At the PBEsol level, vacancy-ordered double perovskite Cl₆Rb₂Zr shows a Hill-averaged shear modulus G_H of 6.78 GPa, a Hill-averaged Young's modulus of 17.30 GPa, a second-order elastic constant C11 of 19.68 GPa, a second-order elastic constant C12 of 9.47 GPa, a second-order elastic constant C44 of 8.19 GPa and a Poisson's ratio (Hill) of 0.276.

According to r2SCAN, NaO (Cmce) has a calculated smallest direct gap of 3.358 eV.

According to PET-MAD-S 1.6 (machine-learned potential), HfMoNb₂(1 1 0) surface (P4/mmm) (t_film = 4.6 Å) has a surface energy γ of 2.30 J m-2.

According to PBEsol, the neutral O vacancy (VO) (next to 2 Cu and 4 Mg) in CuMg₅Ni₂O₈ (P4/mmm) (32-atom supercell) has a density of states N(E) averaged over approximately E_F ± 0.4 eV of 0.218 states/eV per atom, a DOS spin polarization near E_F of -17.39 %, a net spin magnetic moment per cell of 3.829 μ_B and a maximum spin magnetic moment on a single atom of 1.316 μ_B.